Task: estimate the r2SCAN+rVV10 result for calcium-doped ZrO₂ in the polar Pca2_1 phase, Ca on 3.12% of cation sites with compensating V_O on 1.56% of O sites ((111)-oriented film, ε = +1% (biaxial), one Zr₃₁CaO₆₃ special quasirandom structure, monodomain, x1 along the long cell axis, x3 along P referenced to fluorite) (remark: not checked against measurements).
Answer: C44 79 GPa, C55 73 GPa and C66 106 GPa

Q: What does transition-state theory on optB88-vdW//r2SCAN+rVV10 (no better than guessing on published processes) give for the initial uptake of tricarbonyl(2,3-dimethylbutadiene)ruthenium with no inhibitor on bare W(110) vs. methylated a-SiO₂ as a SiOCH model (2.8 nm⁻² Si-CH₃, 1.4 nm⁻² OH) (precursor pressure at the surface 10 Pa) (remark: r2SCAN+rVV10 missed its lab check on sticking probabilities; first steps on ideal surfaces, not a film's selectivity; one patch of a glass that a learned potential made; the limits are for a further step that takes 1 s or no time; the slab may have a lower form; this approach missed its lab check on selectivity; uptake on SiOCH may be too low; uptake on W(110) may be too high)?
A: The log10 uptake-rate ratio, W(110) over SiOCH, at 250 °C (lower bound) is 9.7, the log10 uptake-rate ratio, W(110) over SiOCH, at 350 °C (lower bound) is 9.2, the upper bound on log10 of the uptake-rate ratio, W(110) to SiOCH, at 250 °C is 11.5 and the upper bound on log10 of the uptake-rate ratio, W(110) to SiOCH, at 350 °C is 11.7.

Q: What does PBEsol on rescaled r2SCAN geometries give for divanadium nitride (V₂N) in #162?
A: The enthalpy of formation is -1.12 eV atom⁻¹.
In the lab, it shows a formation enthalpy of -264.5 kJ/mol (298 K).

Task: estimate the LAK on r2SCAN geometries result for In₂O₃ in the Ia-3 structure with 3.12% substitution of In by Si (9.5×10²⁰ cm⁻³) (ordered array of neutral impurities, 6 nearest-neighbor O, pure host's r2SCAN lattice, local symmetry -3, spin-orbit coupling neglected) (remark: not checked against measurements; another form is close in energy, and other methods may prefer it).
Answer: EF relative to the CB edge 1.164 eV

Q: What does HISS give for H_i in a-In-Zn-O (In:Zn = 2:1) (168-atom supercell, sample 5, EF at the CBM, referenced to ½H₂) (remark: a learned potential made the glass; not checked against measurements; the trap may ionise in a larger cell; includes a lasting rearrangement of the glass)?
A: The minimum E_form over sites (q = -1, hydroxyl next to 2 trapped electrons) is 0.34 eV.

Task: estimate the LDA on r2SCAN+rVV10 geometries result for Ti-for-Hf substitution at the (100)-plane 180° ferroelectric domain wall in o-phase (Pca2_1) Hf₀.₅Zr₀.₅O₂ (with the tetragonal pattern reversed and the polar layers in register, cations ordered in planes that alternate along c, charge 0, defect at (0, 0, 0) of the non-polar parent's cell, one defect per 51 Å² of wall, wall moving with oxygen crossing the cation plane) (remark: not checked against measurements; the wall slides freely from some places).
Answer: overall migration barrier of the domain wall past the defect in the easier direction 0.252 eV and highest overall energy barrier for domain-wall motion past the defect in the harder direction 0.254 eV

Task: estimate the DD-RSH-CAM result for Ca on C's site in 3C-SiC in F-43m (remark: this charge state isn't settled).
Answer: Ca–Si nearest-neighbour bond length for charge +4 2.42 Å, magnitude of the Ca displacement from its lattice site for defect charge +4 0.93 Å, Ca–Si nearest-neighbour bond length for charge +3 2.43 Å, magnitude of the Ca displacement from its lattice site for defect charge +3 0.98 Å, Ca–Si nearest-neighbour bond length for charge +2 2.44 Å and magnitude of the Ca displacement from its lattice site for defect charge +2 1.00 Å

Task: estimate the PBE0-D3(BJ)//ωB97X-D3(BJ) result for the unimolecular decomposition of NbOBr(g) to NbO(g) and Br(g) (remark: not checked against measurements).
Answer: energy required to break the bond at T = 0 K 3.81 eV

Q: What does ωB97X-D3(BJ) give for an intermediate of the gas-phase ligand exchange Ru(EtCp)(dmpd) + Al(CH3)3 → Ru(EtCp)(CH3) + Al(dmpd)(CH3)2 (singlet, with both the old and the new bonds; dmpd: 2,4-dimethylpentadienyl)?
A: The entropy relative to the separated reactants at 298 K and 1 bar is -209.0 J/(mol K), the length of the additional Ru-Al bond between the two reactants is 2.46 Å, the order of the additional ruthenium-aluminum bond between the two reacting species from Mayer analysis is 0.41 and the Hirshfeld partial charge summed over the first reactant's atoms is 0.18 e.

Q: What does r2SCAN give for an O atom (bonded to 2 In, 1 Ga and 1 Zn; 3.28 Å from the defect) at an O vacancy holding one H (charge +1; as H on metal; the missing O was bonded to 2 In and 1 Ga; nearest metals In at 2.0 Å, Ga at 2.0 Å, In at 2.1 Å, Ga at 3.0 Å and In at 3.5 Å) in low-density amorphous structure of InGaZnO₄ at 5.24 grams per cubic centimetre (remark: not checked against measurements; a learned potential made the glass; without the cell's charged background, about 0.2 eV higher per unit of positive charge; with the core hole its sign may differ)?
A: The initial-state chemical shift of the O 1s binding energy from its mean in the defect-free film is -0.26 eV and the O 1s BE shift (initial state only, same atom, defective minus pristine) is 0.00 eV.

Q: What does LDA give for orthorhombic Pca2₁ HfO₂ ((001)-oriented film, ε = -2% (biaxial), monodomain, x1 along the long cell axis, x3 along P referenced to fluorite) (remark: not checked against measurements)?
A: The C11 is 496 GPa, the C22 is 428 GPa, the C33 is 441 GPa, the C23 is 162 GPa, the C13 is 162 GPa and the C12 is 222 GPa.

Q: What does RPBE ΔSCF on r2SCAN+rVV10 geometries give for a surface Ti atom (bonded to 2 O and 3 N, and to O of the adsorbate; 1.1 Å below the adsorbate-free surface's top heavy atom; one of 2 alike) beside adsorbed atomic O on (111) face of TiN with a full O adlayer, one-third H-capped, occupying the positions of the missing next N layer (adsorbed at an areal density of 1.08/nm²) (remark: its lab check passed, but had no case like this; an idealized termination; its calibration, in a metal, may not carry over; a bond of the surface opens)?
A: The Ti 2p3/2 binding energy (referenced to the Fermi level, calibrated to one measured line) is 455.12 eV.

Q: What does ωB97M-V//ωB97X-D3(BJ) give for the gas-phase dissociation SCl2⁻ → SCl + Cl⁻ (remark: not checked against measurements)?
A: The dissociation energy at 0 K is 0.99 eV.

Task: estimate the rev-vdW-DF2 result for the reaction Ir(C2H4)2Cp(g) + 5/2 H2(g) → Ir(s) + 9/2 C2H4(g) (remark: this method missed its lab check, putting depositions too far uphill).
Answer: reaction energy (electronic) -0.20 eV, reaction Gibbs energy at 200 °C with all gaseous species at partial pressures of 1 bar -1.16 eV, reaction Gibbs energy at 300 °C with all gaseous species at partial pressures of 1 bar -1.41 eV and reaction Gibbs energy at 400 °C with all gaseous species at partial pressures of 1 bar -1.65 eV

Task: estimate the harmonic transition-state theory on rev-vdW-DF2 result for the Al(CH₃)₃* + RuCl₄* → Al(CH₃)₃Cl* + RuCl₃* step on the (100) surface of RuAl with Al termination (remark: this method missed its lab check on barriers; an adsorbate has partly split; a bond is so stretched that an adsorbate may be little more than its pieces; close to its periodic image, so may depend on the cell's size; further bonds break past the saddle).
Answer: log10 of the site-normalized backward rate constant in s⁻¹ at unit coverages, 300 °C 4.5

Task: estimate the HSE06 ΔSCF on r2SCAN geometries result for C on N's site next to C on Si's site in beta-Si3N4 in P63/m (charge +3, on the N site with 3 Si at 1.73 to 1.74 Å, atom: N with 1 C at 1.32 Å and 2 Si at 1.78 to 1.95 Å, 1.3 Å from the defect) (remark: such values missed their lab check).
Answer: ΔEB(N 1s) relative to the same site in the perfect lattice 3.67 eV and N 1s core-level binding energy shift relative to the average over N sites in the perfect crystal 3.77 eV

Q: What does rev-vdW-DF2//r2SCAN+rVV10 give for HCOOH adsorbed on Si(111)-(1×1)-H with monolayer H termination of the top Si atoms (coverage 0.87 × 10¹⁴ cm⁻², molecular state) (remark: not checked against measurements)?
A: The binding energy to the surface (negative if bound) is -0.16 eV.

Task: estimate the LC-ωPBE-D3(BJ)/SMD//B3LYP-D4 with no outer waters result for the aqueous conversion of [In(C3H7NO2)(OH)(H2O)4]²⁺ (octahedral, singlet, ligand bound by 1 carboxyl O, protonated at amine N) to [In(C3H7NO2)(OH)(H2O)3]²⁺ (octahedral, singlet, ligand bound by 2 carboxyl O, protonated at amine N) (balanced by liquid water; ligand, in any protonation state: β-alaninate) (remark: not checked against measurements).
Answer: standard Gibbs energy change at 25 °C 0.8 kJ/mol

Q: What does HSE06 give for Cu migration by the interstitial mechanism in theta-Al2O3 in C2/m (path: the lowest for long-range travel along one line, charge +1) (remark: not checked against measurements)?
A: The lowest principal value of the elastic dipole difference, saddle point minus orientation-averaged ground state (positive = expansive) is -0.9 eV, the intermediate principal value of the saddle-point elastic dipole tensor relative to the orientation-averaged ground state (positive = expansive) is -0.8 eV and the highest principal value of the activation elastic dipole tensor (saddle point minus orientation-averaged ground state, positive for expansion) is 0.0 eV.

Task: estimate the LC-ωPBE-D3(BJ)/SMD//B3LYP-D4 result for the wet-etch step in which F⁻(aq) cleaves the B-O bond of B(OH)F-OSi(OH)₃ (model cluster for borosilicate glass) (3 additional explicit water molecules, 1 M etchant, associative mechanism) (remark: this method missed its lab check; the change with temperature is unreliable; rough, as its top isn't a saddle).
Answer: per-bond log10 TST rate (rate in s⁻¹) for 1 M etchant at T = 80 °C -1.6

Task: estimate the r2SCAN+rVV10//rev-vdW-DF2 result for CH₃C(NH)NH₂(ads) on Co(0001) (remark: the same calculation in rev-vdW-DF2 missed its lab check).
Answer: ΔE_ads (negative for stable adsorption) -1.64 eV and E_f [CH₄(g)/NH₃(g)/H₂(g) reference] 1.54 eV

Task: estimate the r2SCAN+rVV10 result for the etch step (*Ge)2GeF2 + HF(g) + H2O(g) → (*Ge)GeF3 + *GeH + H2O(g) (HF breaking the Ge-Ge back bond, with H2O as the proton's relay; once the site has reacted with 1 HF) on (2×1)-reconstructed Ge(100) surface with each dimer atom capped by a single H (1.28 nm² surface cell).
Answer: zero-point energy correction to the barrier relative to the adsorbed reactant -0.08 eV, ZPE correction to ETS (referenced to the separated reactants) 0.10 eV, zero-point correction ΔE_ZPE to the adsorption energy of the co-adsorbed reactant pair 0.17 eV and ZPE correction to the reaction energy (separated reactants → separated products) 0.01 eV

Q: What does harmonic transition-state theory on r2SCAN+rVV10//rev-vdW-DF2 give for cleavage of hydrogen from surface-bound AlH(CH₃)₂Br, with Al(CH₃)₂Br and H both staying adsorbed, on Al₃Ti(110) terminated by aluminum (remark: the same calculation in rev-vdW-DF2 missed its lab check on barriers)?
A: The log10 of the forward rate constant in s⁻¹ at 200 °C is 11.5, the log10 of the forward rate constant in s⁻¹ at 300 °C is 12.0 and the log10 of the forward rate constant in s⁻¹ at 400 °C is 12.3.

Task: estimate the ωB97X-D3(BJ) result for gaseous MoH2F4⁻ (doublet, anion of: tetrafluorodihydridomolybdenum).
Answer: ZPE 0.634 eV, lowest normal-mode frequency (harmonic) 151 cm^-1 and highest normal-mode frequency (harmonic) 2074 cm^-1

Q: What does transition-state theory on optB88-vdW//r2SCAN+rVV10 give for the reaction Hf(NMe2)4 → C8H23HfN4* + H* (by C-H scission; Hf(NMe2)4 = tetrakis(dimethylamido)hafnium) at a full inhibitor layer of isopropanol (bound by iPrOH → C3H7O* + ½ H2; 4.0 per nm²), less one molecule per cell, on bare W(110) (1.48 nm² cell, gas at 10 Pa) (remark: not checked against measurements; assumes that the H is carried off; from a constrained structure, not a true saddle; with estimated vibrations)?
A: The log10 of the site-normalized net reaction rate in s⁻¹ at 150 °C, with competing channels neglected is -7.6, the log10 of the site-normalized net reaction rate in s⁻¹ at 250 °C, with competing channels neglected is -7.5 and the log10 of the site-normalized net reaction rate in s⁻¹ at 350 °C, with competing channels neglected is -7.3.

Q: What does ωB97M-V//PBE0-D3(BJ) give for gaseous Co(iPr-dad)2 (iPr-dad: 1,4-diisopropyl-1,4-diazabutadiene) (remark: spin-contaminated)?
A: The 2S+1 of the ground state is 2.

Q: What does rev-vdW-DF2 give for CH₃C on the mixed cobalt/silicon-terminated CoSi (100) surface?
A: The shortest adsorbate-to-substrate C–Si bond distance is 1.82 Å, the shortest adsorbate-to-substrate C–Co bond distance is 2.15 Å, the C–C bond length in the adsorbate is 1.52 Å and the C–H bond distance in the adsorbate is 1.10 Å.

Q: What does B3LYP-D4/C-PCM with 12 explicit outer waters give for [WO₂F₃(H₂O)]- (solvent: water) (geometry: octahedral, multiplicity: 1)?
A: The average first-shell W–F distance is 1.977 Å, the average W–O(oxo) bond length is 1.735 Å, the mean tungsten–oxygen distance for inner-sphere water ligands is 2.289 Å, the number of hydrogen bonds accepted from the solute by outer-shell water molecules is 2 and the number of hydrogen bonds accepted from outer-sphere water molecules is 6.

Task: estimate the rev-vdW-DF2 result for cyclo[CCCH₂CH₂CHCHCH₂CH]* + * → cyclo[CCCH₂CH₂CCHCH₂CH]* + H* over Ru(0001) (remark: this method missed its lab check).
Answer: activation barrier relative to the adsorbed reactant 0.31 eV

Task: estimate the rev-vdW-DF2 result for the surface reaction Ta(CH₃)₂Cl_ads → Ta(CH₃)Cl_ads + CH₃_ads on Al₃Ta(110), Al termination (remark: the saddle is mainly another motion than the bond's breaking).
Answer: breaking Ta-C bond distance at the TS 3.98 Å, absolute value of the transition-state imaginary frequency, frozen slab 38 cm^-1, net Bader charge of the adsorbate at the transition state -1.30 e and ΔE_ZPE‡ for the forward reaction -0.03 eV

Q: What does scalar-relativistic ωB97M-V give for a pair of neutral Rh and W atoms in vacuum (lowest-energy state found, with respect to the isolated atoms) (remark: not checked against measurements)?
A: The V(r = 0.4 Å) is 7529.6 eV, the V(r = 0.45 Å) is 5220.8 eV, the V(r = 0.5 Å) is 3676.0 eV, the V(r = 0.6 Å) is 1966.5 eV, the V(r = 0.7 Å) is 1120.5 eV and the V(r = 0.8 Å) is 650.5 eV.

Q: What does RPBE//r2SCAN+rVV10 give for the ligand transfer O* + CCl4 → O-CCl3* + Cl*, which hands Cl to a top In atom (originally bonded to 5 O) on clean bixbyite In₂O₃(111) (1.78 nm² surface cell) (remark: not checked against measurements; the ligand ends on another atom)?
A: The reaction energy with the separated reactants as the zero of energy is -1.42 eV.